DFT results

| crystal | symmetry | case | method | remark | result | experiment |
|---|---|---|---|---|---|---|
| CdCsAs | C2/m, no. 12 | - | DFT-PBEsol | doubtful | ε∞ (isotropic average) 8.642; polarization-averaged long-wavelength refractive index 2.940 | - |
| ordered Sc0.5In0.5N | Amm2, no. 38 | - | DFT-PBEsol | doubtful | ε∞ (isotropic average) 9.953; lattice thermal conductivity (κxx + κyy + κzz)/3 at 300 K 11.39 W m-1 K-1; lattice thermal conductivity (κxx + κyy + κzz)/3 at 300 K with one isotope per element 11.40 W m-1 K-1; polarization-averaged long-wavelength refractive index 3.155 | - |
| K2YO6Cl | Fm-3m | - | DFT-PBEsol | doubtful | ε∞ (isotropic average) 4.247; polarization-averaged long-wavelength refractive index 2.061 | - |
| scheelite WCaO4 | - | - | DFT-PBEsol | - | ε∞ (isotropic average) 3.962; polarization-averaged long-wavelength refractive index 1.990; refractive index difference ne − no 0.024 | electronic permittivity 3.65 (scheelite, in the basal plane), refractive index 1.92 (at 430 nm), size of the birefringence 0.017 (scheelite, single crystal, natural gem mineral) |
| HfTiRuPtSb2 | Cc | +0.8% uniaxial strain along [010] | DFT (r2SCAN) | doubtful | ε∞ (isotropic average) 16.78; polarization-averaged long-wavelength refractive index 4.096 | - |
| TlNa2PS4 | I-42m, no. 121 | - | DFT (LDA) | - | ε∞ (isotropic average) 5.124; polarization-averaged long-wavelength refractive index 2.264; refractive index difference ne − no 0.140 | - |
| Sn3CaSrO8 | Cm, no. 8 | - | DFT (r2SCAN) | - | ε∞ (isotropic average) 3.434; polarization-averaged long-wavelength refractive index 1.853 | - |
| chalcopyrite AgAlSe2 | I-42d | -1% uniaxial strain along [100] | DFT-PBEsol | doubtful | ε∞ (isotropic average) 7.393; polarization-averaged long-wavelength refractive index 2.719 | unstrained AgAlSe2 (chalcopyrite, I-42d): refractive index 2.47 |